First-principles data

Task: estimate the HSE06 hybrid DFT result for a carbon-on-silicon substitution (C_Si) in α-quartz silica (charge +1, spin 1/2, about C1 symmetry, nucleus: Si with 4 O at 1.60 to 1.66 Å, 1.66 Å from the atom with the most spin) (remark: the isotropic part lacks core polarization).
Answer: ²⁹Si principal hyperfine coupling constant (smallest in magnitude) 37.0 MHz, median-magnitude eigenvalue of A(²⁹Si) 39.5 MHz and largest-magnitude principal component of A(²⁹Si) 40.0 MHz

Q: What does a mean-field microkinetic model on rev-vdW-DF2 (worse than guessing on published processes) give for Ru growth on Ru(0001) by thermal ALD with an EBBDRu/CH₃CH₂I/H₂ pulse sequence (doses: 10 Pa for 2 s then 100 Pa for 10 s then 100 Pa for 10 s, with 5 s purges, PhEt: ethylbenzene) (remark: this model missed its lab check; the precursor already loosens a ligand as it lands; the model has no sink for the precursor's carbon, so any that stays limits growth; no growth of Ru, with solid C favoured; that may be false, as this functional puts deposition too far uphill)?
A: The net Ru GPC at 200 °C is 0.00 atoms/nm².

Task: estimate the HISS result for boron substituting for a threefold-coordinated silicon atom bonded to three nitrogen atoms close to the interface of SiO₂ on Si₃N₄ (within non-crystalline Si₃N₄, 6.8 Å from interface no. 1) (remark: one site in one model; not checked against measurements).
Answer: passivation reaction energy (negative if exothermic) exchanging atoms with α-rhombohedral B and Si (Fermi level at mid-gap of amorphous Si3N4) -0.58 eV

Q: What does HSE06 hybrid DFT give for a triply Si-backbonded Si dangling-bond defect with additional O close to where HfO₂ meets the (001) face of silicon (in the silicon, 0.6 Å away from interface 1 with HfO₂, top (001) face) (remark: one site in one model; shallow levels aren't counted; a lower structure may be missing; the passivant also bonds to other atoms)?
A: The stable charge q for EV ≤ EF ≤ EC of Si is -1 e.